Computed values

Calculations on Rb₂SeBr₄I₂ [C2/m] with BEEF-vdW yield a ΔEf of -1.05 eV per atom.

With PET-OMat-S (machine-learned potential), we obtain for Cs₂RbKH₄ [Cmmm] a ΔEf of -0.17 eV per atom.